Calculated properties

crystal & symmetry & system & functional & remark & result & experimental value \\
\hline
monoclinic BiScSb2Te6 & Cm & - & PET-OMAD-S+D3(BJ) (machine-learned potential) & - & bulk modulus B 44 GPa & - \\
SnTiZr2S5Se3 & - & ultrathin sheet & HSE06 & - & conduction band minimum below the vacuum level 5.72 eV & - \\
tetragonal ordered Rb0.5Na0.5Cl0.5I0.5 & P4mm & (110)-oriented surface, d_slab = 12.9 Å & HSE06@PBE & - & valence band maximum below the vacuum level 6.41 eV & - \\
B20 AlPt & - & - & MEAM (force field) & - & V/N 14.5 Å^3/atom & - \\
PdNiGe2 & Pmc21 & (010) surface, 12.0 Å film & PBE & - & electronic density of states near the Fermi level (within about 0.2 eV) 0.457 states/eV per atom & - \\
rhombohedral ordered Hf0.75Zr0.25C & R-3m & neutral C vacancy (VC) (next to 3 Hf and 3 Zr), 32-site supercell, all Δμ = 0 relative to the elemental phases & PW91 & doubtful: it includes the strain energy of another functional's geometry & energy of formation 1.45 eV & - \\
rhombohedral calcium magnesium metasilicate (CaMgSi2O6) & R-3 & - & PBE+D4 & doubtful & hole eff. mass (directional harmonic avg.) 5.001 m₀ & - \\
rhombohedral Cu3KO2 & R-3m & neutral Cu self-interstitial (Cu(i)), 24-site supercell, all Δμ = 0 relative to the elemental phases & PBE+D3 & doubtful: it includes the strain energy of another functional's geometry & energy of formation 1.38 eV & - \\
cubic InPdLi2 & F-43m & (110)-oriented surface, d_slab = 4.5 Å & LDA & - & calculated Eg 0.00 eV & - \\
orthorhombic VTiO4 & Cmmm & (010)-oriented surface, d_slab = 6.5 Å & PBEsol & - & electronic density of states near the Fermi level (within about 0.2 eV) 0.252 states/eV per atom; spin polarisation of the electronic states near the Fermi level 98.02 %; maximum spin magnetic moment on a single atom 0.723 μ_B & - \\
orthorhombic tantala (Ta2O5) & Pmmn & (010)-oriented surface, d_slab = 13.1 Å & PBEsol & doubtful: it includes the strain energy of another functional's geometry & surface formation energy 0.86 J/m² & - \\
tetragonal ordered GaTa0.25Nb0.75O4 & I-42m & - & PBE & doubtful: it includes the strain energy of another functional's geometry & GaNbO4–GaTaO4 mixing energy (I-4m2 endmembers as reference) 0.242 meV per atom & - \\
hexagonal Rh3Hf3SiGe2 & P-6 & - & vdW-DF-cx & doubtful: it includes the strain energy of another functional's geometry & formation energy from the elements -0.95 eV atom⁻¹ & - \\
rhombohedral CdPb3Se2Te2 & R3m & substitutional Sb impurity at the Se site (SbSe) (next to 6 Pb), 12.5% Sb-doped & PBEsol & - & length of lattice vector a 4.355 angstrom; unit-cell edge length c 42.64 angstrom; avg. dopant–NN distance (6 neighbors) 3.084 angstrom; ΔV_atom/V_atom 0.350 % & - \\
monoclinic hafnium orthosilicate (HfSiO4) & P2_1/c & - & HSE06@PBE & - & calculated Eg 4.98 eV & HfSiO4 (amorphous): band gap = 6.0 eV \\
trigonal ordered In0.25Ga0.5Sc0.25N & P3m1 & (11-20)-oriented surface, d_slab = 8.4 Å & r²SCAN+SOC & doubtful: it includes the strain energy of another functional's geometry & surface formation energy 1.45 J/m² & - \\
monoclinic Ga2GeSiO7 & Cm & (010)-oriented surface, d_slab = 4.1 Å & PBE & - & conduction band minimum below the vacuum level 4.39 eV & - \\
WIrO4 & P-421m & Nb substituting for W, 25% Nb & PW91 & - & electronic density of states near the Fermi level (within about 0.4 eV) 0.404 states/eV per atom & - \\
monoclinic ordered Sr0.5Ca0.5Zn2P2 & C2/m & - & PET-OMAD-S (machine-learned potential) & - & formation energy from the elements -0.71 eV atom⁻¹ & - \\
rhombohedral Al3CuHf2 & R-3m & neutral Al vacancy (VAl), 24 atoms per supercell & PBE & - & mean radial displacement of the defect's first coordination shell (positive outward) -0.072 angstrom; greatest distance moved by any host atom 0.123 angstrom & - \\
orthorhombic Bi2Ca & Cmcm & (001)-oriented surface, d_slab = 6.8 Å & revPBE+D3(BJ) & - & electronic density of states near the Fermi level (within about 0.2 eV) 0.889 states/eV per atom & - \\
Sc2O3 & P-3m1 & (0001) surface, 16.7 Å film & PET-OMat-S+D3(BJ) (machine-learned potential) & - & surface formation energy 0.83 J/m² & - \\
KNiPS4 & P42/mnm & Ba substituting for K, 1 in 4 & PBEsol & - & length of lattice vector a 8.269 angstrom; unit-cell edge length c 10.50 angstrom; avg. dopant–NN distance (8 neighbors) 3.262 angstrom & - \\
rhombohedral ordered In0.5Ga0.5As0.5Sb0.5 & R3m & (11-20)-oriented surface, d_slab = 6.6 Å & PBEsol+D3(BJ) & doubtful: it includes the strain energy of another functional's geometry & surface formation energy 0.79 J/m² & - \\
tetragonal PbMg3O4 & I4mm & - & SevenNet-l3i5+D3(BJ) (machine-learned potential) & doubtful: the cell is unstable against strain in DFT & C11 227.2 GPa; C12 11.81 GPa; C13 3.64 GPa; C33 13.74 GPa; C44 -0.90 GPa & - \\
monoclinic ordered Zr0.5Ti0.5S2 & P2_1/m & (010)-oriented surface, d_slab = 7.3 Å & PBE & doubtful: it includes the strain energy of another functional's geometry & surface formation energy 0.49 J/m² & - \\
orthorhombic ordered Ge0.5SiSn0.5C & Imm2 & (100)-oriented surface, d_slab = 7.8 Å & r2SCAN & - & electronic density of states near the Fermi level (within about 0.2 eV) 0.159 states/eV per atom & - \\
tetragonal CuSr2O2I2 & I4/mmm & ultrathin sheet, 2-layer slab & LDA & doubtful & electronic density of states near the Fermi level (within about 0.2 eV) 0.152 states/eV per atom & - \\
hexagonal Al6ThLu & P-6m2 & (11-20)-oriented surface, d_slab = 12.6 Å & r2SCAN & - & work function φ 3.82 eV & - \\
MgSnO2 & Pm & neutral Mg vacancy (site 1 of 3), 24-atom cell, from the pure elements & PBE+D3(BJ) & - & energy of formation 4.71 eV & - \\
B1 ytterbium monotelluride & - & (001)-oriented surface, d_slab = 15.6 Å & HSE03 & 4f levels left out & calculated lowest direct bandgap 2.027 eV & - \\
rhombohedral AlInO3 & R3c & - & LDA & - & formation energy from the elements -2.67 eV atom⁻¹ & - \\